Calculated properties

Fe5AlSi4 (P4/mmm), (101) surface, 5.4 Å film by DFT-PBEsol => magnetization M 0.49 μB per atom
In8P2SnAs5 (P2), middle pair by r2SCAN+rVV10 => pair association energy (negative favors association) -0.092 eV
Ru2LaMgGe2 (P4mm), Ni replacing Ru (NiRu), sublattice concentration 1/8 by r2SCAN+rVV10 => D(E) averaged from about 0.4 eV below to about 0.4 eV above E_F 0.456 states/eV per atom
PtSr2NSb (P4/mmm), Pb replacing Sb (PbSb), sublattice concentration 1/6 by DFT-PBEsol => D(E) averaged from about 0.4 eV below to about 0.4 eV above E_F 0.352 states/eV per atom